{"formula": "Hf1 Ir2 Sc1", "case": "(100)-oriented film, thickness ≈ 9 Å, indexed as {110} in the underlying cubic cell, Cu substituted for the outermost Ir", "xc": "HSE06 hybrid DFT", "calculated band gap Eg [eV]": 0.0}
{"formula": "Ba4AgP", "sg": "P2/m", "xc": "HSE06 hybrid DFT", "calculated band gap Eg [eV]": 0.0}
{"formula": "(010) orthorhombic Ag2 Ba1 S4 V1 surface", "sg": "I222", "case": "film thickness 3.5 Å", "xc": "EV93", "calculated band gap Eg [eV]": 0.3}
{"formula": "monoclinic B1 C1 Co1 La1", "sg": "Cc", "xc": "SCAN", "calculated band gap Eg [eV]": 0.0}
{"formula": "(11-20) trigonal Bi1 Cs1 Ga1 H1 surface", "sg": "P3m1", "case": "film thickness 9.1 Å", "xc": "AM05", "calculated band gap Eg [eV]": 1.2}
{"formula": "Ca1 Ir2 Sc1 Ta1", "case": "(100)-oriented film, approx. thickness 9 Å, Ru instead of the outermost Ir", "xc": "DFT (PBEsol)", "calculated band gap Eg [eV]": 0.0}
{"formula": "tetragonal Al1 Rh4", "sg": "I4/m", "xc": "EV93", "calculated band gap Eg [eV]": 0.0}
{"formula": "(001) triclinic C1 Ca1 O3 surface", "sg": "P-1", "case": "film thickness 6.2 Å", "xc": "HISS", "calculated band gap Eg [eV]": 6.9}
{"formula": "orthorhombic Cd1 Ga1 N1 O1", "sg": "Pca2_1", "xc": "HISS", "calculated band gap Eg [eV]": 2.3}
{"formula": "(100) orthorhombic K2 Pd1 S2 surface", "sg": "Immm", "case": "film thickness 5.4 Å", "xc": "optB88-vdW", "calculated band gap Eg [eV]": 0.0}
{"formula": "monoclinic Ba1 Bi2 S6", "sg": "C2/m", "xc": "HSE06 hybrid DFT", "calculated band gap Eg [eV]": 0.9}
{"formula": "tetragonal Co1 Cu1 Pt1", "sg": "P4mm", "xc": "WC", "calculated band gap Eg [eV]": 0.0}
{"formula": "tetragonal Ni2 Rh1 Sc3", "sg": "P4/mmm", "xc": "HSE06 hybrid DFT", "calculated band gap Eg [eV]": 0.0}
{"formula": "trigonal Cl6 Li2 Te1", "sg": "P-31m", "case": "isolated sheet, number of layers: 3", "xc": "HSE06+D3", "calculated band gap Eg [eV]": 3.7}
{"formula": "tetragonal Au4 Mn1 Y1", "sg": "P4/mmm", "xc": "PBEsol+DMFT", "calculated band gap Eg [eV]": 0.0}
{"formula": "(10-10) hexagonal Pd1 Se2 Zr6 surface", "sg": "P-62m", "case": "film thickness 19.3 Å", "xc": "HSE06 hybrid DFT", "calculated band gap Eg [eV]": 0.0}
{"formula": "MoAlN2", "sg": "P3m1", "case": "(11-20) surface, 4.5 Å film", "xc": "HSE06 hybrid DFT", "calculated band gap Eg [eV]": 0.0}
{"formula": "(11-20) rhombohedral Ba1 Cu2 Ni1 surface", "sg": "R3m", "case": "film thickness 4.2 Å", "xc": "HSE06 hybrid DFT", "calculated band gap Eg [eV]": 0.0}
{"formula": "tetragonal Mo1 N1 V1", "sg": "P4/nmm", "xc": "HSE12", "calculated band gap Eg [eV]": 0.0}
{"formula": "(11-20) rhombohedral Pd1 Te1 surface", "sg": "R3m", "case": "film thickness 16.6 Å", "xc": "DFT (PBEsol)", "calculated band gap Eg [eV]": 0.0, "experimental value": "bulk Pd1 Te1 (NiAs type, P63/mmc): band gap = 0 eV (a metal, no gap)"}
{"formula": "tetragonal Ag2 Au1 N1 Te4", "sg": "P-42_1m", "xc": "DFT-LDA", "calculated band gap Eg [eV]": 0.0}
{"formula": "(11-20) trigonal Cd1 S2 Te1 Zn2 surface", "sg": "P3m1", "case": "film thickness 4.1 Å", "xc": "HSE06 hybrid DFT", "calculated band gap Eg [eV]": 3.3}
{"formula": "Cs8K2Cu2O4TeS", "sg": "I4/mmm", "xc": "HSE06 hybrid DFT", "calculated band gap Eg [eV]": 2.1}
{"formula": "(110) orthorhombic Sc2 Se1 Si1 surface", "sg": "Cmcm", "case": "film thickness 7.6 Å", "xc": "HSE06 hybrid DFT", "calculated band gap Eg [eV]": 0.0}